Calculated properties

r2SCAN run on PbEuF₇ [P2₁, No. 4] finished: average volume per atom = 16.2 A^3/atom
r2SCAN run on Au₂CuAl [P4/mmm, No. 123] finished: average volume per atom = 15.2 A^3/atom
r2SCAN run on RhInSn [I4/mmm] finished: average volume per atom = 21.1 A^3/atom
r²SCAN+rVV10 run on Cs2Tm2HfS6 [C2/m] finished: average volume per atom = 28.6 A^3/atom